Computed values

According to r2SCAN, YMg9Pd3 intermetallic (C2/m) has an ε_2 at 0.5 eV excluding the intraband (Drude) term of 165, an ε_2 at 0.75 eV excluding the intraband (Drude) term of 74, an ε_2 at 1 eV excluding the intraband (Drude) term of 37, an ε_2 at 1.25 eV excluding the intraband (Drude) term of 22, an ε_2 at 1.5 eV excluding the intraband (Drude) term of 14 and an ε_2 at 2 eV excluding the intraband (Drude) term of 9.6.

According to r2SCAN, V3Mo2Fe intermetallic (P4/mmm) has an ε_2 at 0.5 eV excluding the intraband (Drude) term of 114, an ε_2 at 0.75 eV excluding the intraband (Drude) term of 83, an ε_2 at 1 eV excluding the intraband (Drude) term of 58, an ε_2 at 1.25 eV excluding the intraband (Drude) term of 50, an ε_2 at 1.5 eV excluding the intraband (Drude) term of 36 and an ε_2 at 2 eV excluding the intraband (Drude) term of 30.

At the r2SCAN level, Ca2MgZn4Al3 intermetallic (P-4m2) shows an ε_2 at 3 eV excluding the intraband (Drude) term of 16 and an ε_2 at 5 eV excluding the intraband (Drude) term of 4.2.

According to r2SCAN, YAuGa5 (P4/mmm) has an ε_2 at 0.5 eV excluding the intraband (Drude) term of 83, an ε_2 at 0.75 eV excluding the intraband (Drude) term of 57, an ε_2 at 1 eV excluding the intraband (Drude) term of 46, an ε_2 at 1.25 eV excluding the intraband (Drude) term of 34, an ε_2 at 1.5 eV excluding the intraband (Drude) term of 28 and an ε_2 at 2 eV excluding the intraband (Drude) term of 30.

At the r2SCAN level, Ru2Sn3 (P-4c2) shows an ε_2 at 3 eV excluding the intraband (Drude) term of 17 and an ε_2 at 5 eV excluding the intraband (Drude) term of 19.

According to r2SCAN, Rh2CuAl3 intermetallic (Cmmm) has an ε_2 at 3 eV excluding the intraband (Drude) term of 8.5 and an ε_2 at 5 eV excluding the intraband (Drude) term of 6.6.

According to r2SCAN, the uranium arsenide UAs (R-3m) has an ε_2 at 3 eV excluding the intraband (Drude) term of 9.3 and an ε_2 at 5 eV excluding the intraband (Drude) term of 9.2.

At the r2SCAN level, the tin niobium sulfide SnNbS2 (P63/mmc) shows an ε_2 at 0.5 eV excluding the intraband (Drude) term of 19, an ε_2 at 0.75 eV excluding the intraband (Drude) term of 8.3, an ε_2 at 1 eV excluding the intraband (Drude) term of 13, an ε_2 at 1.25 eV excluding the intraband (Drude) term of 8.7, an ε_2 at 1.5 eV excluding the intraband (Drude) term of 8.4 and an ε_2 at 2 eV excluding the intraband (Drude) term of 9.3.

According to r2SCAN, TiSn2 (Fddd) has an ε_2 at 0.5 eV excluding the intraband (Drude) term of 67, an ε_2 at 0.75 eV excluding the intraband (Drude) term of 48, an ε_2 at 1 eV excluding the intraband (Drude) term of 39, an ε_2 at 1.25 eV excluding the intraband (Drude) term of 33, an ε_2 at 1.5 eV excluding the intraband (Drude) term of 27 and an ε_2 at 2 eV excluding the intraband (Drude) term of 20.

According to r2SCAN, ScTi2Ni9 intermetallic (P4/mmm) has an ε_2 at 3 eV excluding the intraband (Drude) term of 23 and an ε_2 at 5 eV excluding the intraband (Drude) term of 7.4.

At the r2SCAN level, CaLa3Au2 intermetallic (Pmc21) shows an ε_2 at 3 eV excluding the intraband (Drude) term of 6.7 and an ε_2 at 5 eV excluding the intraband (Drude) term of 5.6.

At the r2SCAN level, the barium iridium arsenide Ba2Ir3As4 (Fmmm) shows an ε_2 at 3 eV excluding the intraband (Drude) term of 18 and an ε_2 at 5 eV excluding the intraband (Drude) term of 8.9.

According to r2SCAN, Ta4AlSiC2 (P-6m2) has an ε_2 at 3 eV excluding the intraband (Drude) term of 16 and an ε_2 at 5 eV excluding the intraband (Drude) term of 9.8.

According to r2SCAN, PdS (P42/mmc) has an ε_2 at 3 eV excluding the intraband (Drude) term of 15 and an ε_2 at 5 eV excluding the intraband (Drude) term of 6.5.

At the r2SCAN level, CaLa2Zn intermetallic (P4/mmm) shows an ε_2 at 3 eV excluding the intraband (Drude) term of 6.4 and an ε_2 at 5 eV excluding the intraband (Drude) term of 5.0.

According to r2SCAN, the yttrium magnesium ruthenium boride Y2MgRu5B2 (P4/mbm) has an ε_2 at 3 eV excluding the intraband (Drude) term of 13 and an ε_2 at 5 eV excluding the intraband (Drude) term of 9.2.

At the r2SCAN level, the iridium gold silicide Ir2AuSi4 (R-3m) shows an ε_2 at 3 eV excluding the intraband (Drude) term of 9.7 and an ε_2 at 5 eV excluding the intraband (Drude) term of 8.2.

At the r2SCAN level, the titanium rhodium carbide Ti3RhC2 (P63/mmc) shows an ε_2 at 0.5 eV excluding the intraband (Drude) term of 56, an ε_2 at 0.75 eV excluding the intraband (Drude) term of 48, an ε_2 at 1 eV excluding the intraband (Drude) term of 29, an ε_2 at 1.25 eV excluding the intraband (Drude) term of 22, an ε_2 at 1.5 eV excluding the intraband (Drude) term of 25 and an ε_2 at 2 eV excluding the intraband (Drude) term of 23.

At the r2SCAN level, Ta4CrMn3 intermetallic (P4/mmm) shows an ε_2 at 3 eV excluding the intraband (Drude) term of 28 and an ε_2 at 5 eV excluding the intraband (Drude) term of 15.

According to r2SCAN, Fe2Ir3Zn intermetallic (P4/mmm) has an ε_2 at 0.5 eV excluding the intraband (Drude) term of 20, an ε_2 at 0.75 eV excluding the intraband (Drude) term of 17, an ε_2 at 1 eV excluding the intraband (Drude) term of 17, an ε_2 at 1.25 eV excluding the intraband (Drude) term of 19, an ε_2 at 1.5 eV excluding the intraband (Drude) term of 24 and an ε_2 at 2 eV excluding the intraband (Drude) term of 29.

According to r2SCAN, the vanadium molybdenum germanide V3Mo3Ge2 (R32) has an ε_2 at 3 eV excluding the intraband (Drude) term of 26 and an ε_2 at 5 eV excluding the intraband (Drude) term of 8.8.

At the r2SCAN level, Cu2ZnSnSe3S (Cm) shows an ε_2 at 3 eV excluding the intraband (Drude) term of 3.4 and an ε_2 at 5 eV excluding the intraband (Drude) term of 6.5.

According to r2SCAN, WCo3 (Pm-3m) has an ε_2 at 0.5 eV excluding the intraband (Drude) term of 11, an ε_2 at 0.75 eV excluding the intraband (Drude) term of 28, an ε_2 at 1 eV excluding the intraband (Drude) term of 56, an ε_2 at 1.25 eV excluding the intraband (Drude) term of 52, an ε_2 at 1.5 eV excluding the intraband (Drude) term of 59 and an ε_2 at 2 eV excluding the intraband (Drude) term of 63.

According to r2SCAN, Sc6P5Cl (C2/m) has an ε_2 at 3 eV excluding the intraband (Drude) term of 11 and an ε_2 at 5 eV excluding the intraband (Drude) term of 8.1.